Computed values

Migration of the Li_{Ca}–V_{Ca} pair in fluorite CaF2 (path: the lowest for long-range travel, charge -3) was studied in DFT-PBEsol (remark: the pair may not be bound; not checked against measurements), where its lowest principal value of the elastic dipole difference, saddle point minus orientation-averaged ground state (positive = expansive) equals -2.8 eV, its middle eigenvalue of ΔP = P_saddle − ⟨P_ground state⟩, with ⟨ ⟩ the average over orientations (positive for lattice expansion) equals 4.1 eV and its ΔP_max, largest principal elastic dipole of the transition state after subtracting the orientation-averaged ground-state dipole (positive for dilatation of the crystal) equals 12.0 eV.